Computed values

formula, case, theory, remark, highest harmonic wavenumber of H [cm-1], H Bader charge [e]
an O vacancy holding one H in amorphous In-Si-Zn oxide (In:Si:Zn = 3:1:2), "charge +1, with H bonded to Si at 1.49 Å, and 2.49 Å from the nearest O", r2SCAN, a learned potential made the glass; this method's wavenumbers just missed their lab check, 2110, -0.73